First-principles data

transition-state theory on ωB97M-V//r2SCAN+rVV10 predicts that the reaction Mo(cht)(CO)2* + H2 → Mo(cht)(CO)(H2)* + CO (with further changes of bonds) on amorphous HfO2 with 6.7 OH/nm² after Mo(cht)(CO)3 → Mo(cht)(CO)2* + CO (at a gas pressure of 10 Pa, in a 1.19 nm² simulation cell) (remark: not checked against measurements; a higher saddle may lie on the way; a lower path may exist; one patch of a glass that a learned potential made; the precursor's own reaction is doubtful; the reference surface relaxed to a lower form; the surface rearranged as it relaxed; with estimated vibrations) has a log10 of the rate constant of the reaction from the adsorbed state in s⁻¹ (250 °C) of -10.9. transition-state theory on rev-vdW-DF2//r2SCAN+rVV10 gives the reaction [CH3O]* + Mo(cht)(CO)3 → [CH3O]Mo(cht)(CO)2* + CO (Mo(cht)(CO)3 = tricarbonyl(cycloheptatriene)molybdenum) at a full inhibitor layer of trimethoxy(propyl)silane (bound by Si(nPr)(OMe)3 → SiC5H13O2* + CH3O*; 1.7 per nm²) on pristine TiN(100) (at a gas pressure of 10 Pa, in a 1.78 nm² simulation cell) (remark: not checked against measurements; a spectator ligand has slipped on or left its metal; an unconfirmed saddle; with estimated vibrations) a log10 of the rate constant of the reaction from the adsorbed state in s⁻¹ (250 °C) of -5.5. transition-state theory on optB88-vdW//r2SCAN+rVV10 gives the reaction MoO2Cl2 → MoO2Cl* + Cl* at a full inhibitor layer of butanethiol (bound by BuSH → C4H9S* + ½ H2; 5.0 per nm²), less one molecule per cell, on Mo(110) + (2×1)-O(3-fold hollow) at θ = 1/2 (at a gas pressure of 10 Pa, in a 1.82 nm² simulation cell) (remark: not checked against measurements; from a constrained structure, not a true saddle; the reference layer relaxed to a lower form; the top may be a constrained point on the way into the layer; with estimated vibrations) a log10 of the rate constant of the reaction from the adsorbed state in s⁻¹ (400 °C) of 7.5. transition-state theory on optB88-vdW//r2SCAN+rVV10 predicts that the reaction [C4H9S]* + Ru(tmm)(CO)3 → [C4H9S]Ru(tmm)(CO)2* + CO (Ru(tmm)(CO)3 = tricarbonyl(trimethylenemethane)ruthenium) at a full inhibitor layer of butanethiol (bound by BuSH → C4H9S* + ½ H2; 6.1 per nm²) on clean W(110) (at a gas pressure of 10 Pa, in a 1.48 nm² simulation cell) (remark: not checked against measurements; from a constrained structure, not a true saddle; with estimated vibrations) has a log10 of the rate constant of the reaction from the adsorbed state in s⁻¹ (250 °C) of -70.6. transition-state theory on optB88-vdW//r2SCAN+rVV10 gives the reaction Hf(NMe2)4 → C8H23HfN4* + H* (by C-H scission; Hf(NMe2)4 = tetrakis(dimethylamido)hafnium) at a full inhibitor layer of octylphosphonic acid (bound by OctPO3H2 → PC8H18O3* + ½ H2; 5.7 per nm²), less one molecule per cell, on clean Ru(0001) (at a gas pressure of 10 Pa, in a 1.57 nm² simulation cell) (remark: not checked against measurements; from a constrained structure, not a true saddle; the reference layer relaxed to a lower form; with estimated vibrations) a log10 of the rate constant of the reaction from the adsorbed state in s⁻¹ (250 °C) of -55.9. transition-state theory on r2SCAN+rVV10 gives the reaction [C4H9O3P]H* + Ru(EtCp)(dmpd) → [C4H9O3P]Ru(EtCp)* + Hdmpd (Ru(EtCp)(dmpd) = (2,4-dimethylpentadienyl)(ethylcyclopentadienyl)ruthenium) at a full inhibitor layer of butylphosphonic acid (bound by BuPO3H2 + OH* → PC4H10O3* + H2O; 0.7 per nm²) on methylated a-SiO2 representing SiOCH, with surface densities of 2.8 nm⁻² for Si-CH3 and 1.4 nm⁻² for OH (at a gas pressure of 10 Pa, in a 1.45 nm² simulation cell) (remark: not checked against measurements; from a constrained structure, not a true saddle; one patch of a glass that a learned potential made; the slab may have a lower form; the top may be a constrained point on the way into the layer; with estimated vibrations) a log10 of the rate constant of the reaction from the adsorbed state in s⁻¹ (250 °C) of -1.5, a log10 of the reverse rate constant in s⁻¹ (250 °C) of 4.2 and a log10 of the reaction probability per collision (250 °C) of -13.2. transition-state theory on rev-vdW-DF2//r2SCAN+rVV10 gives the reaction [C6H5N]H* + InCp → [C6H5N]In* + CpH (InCp = (cyclopentadienyl)indium) at a full inhibitor layer of aniline (bound by aniline + OH* → C6H6N* + H2O; 4.5 per nm²) on amorphous Al2O3 with 7.2 OH per 100 Å² of surface (at a gas pressure of 10 Pa, in a 1.11 nm² simulation cell) (remark: not checked against measurements; from a constrained structure, not a true saddle; one patch of a glass that a learned potential made; the slab has a lower form; with estimated vibrations) a log10 of the rate constant of the reaction from the adsorbed state in s⁻¹ (250 °C) of -23.5. transition-state theory on rev-vdW-DF2//r2SCAN+rVV10 gives the reaction Ru(tmm)(CO)3 → Ru(tmm)(CO)2* + CO* (Ru(tmm)(CO)3 = tricarbonyl(trimethylenemethane)ruthenium) at a full inhibitor layer of benzotriazole (bound by benzotriazole → C6H4N3* + ½ H2; 4.7 per nm²), less one molecule per cell, on bare Cu(111) (1.48 nm² cell, gas at 10 Pa) (remark: not checked against measurements; the inhibitors move aside, over an unknown barrier; with estimated vibrations) a log10 of the rate constant of the reaction from the adsorbed state in s⁻¹ (250 °C) of -10.0. transition-state theory on HSE06-D3(BJ)//r2SCAN+rVV10 predicts that the reaction Si-H* + Ru(dmbd)(CO)3 → Si-Ru(CO)3(dmbd·H)* (Ru(dmbd)(CO)3 = tricarbonyl(2,3-dimethylbutadiene)ruthenium) on β-Si3N4(0001) with a mixed termination of Si-H at 6.0 nm⁻² and NH at 6.0 nm⁻² (at a gas pressure of 10 Pa, in a 1.50 nm² simulation cell) (remark: r2SCAN+rVV10 missed its lab check on sticking probabilities; with estimated vibrations) has a log10 of the rate constant of the reaction from the adsorbed state in s⁻¹ (250 °C) of -4.1.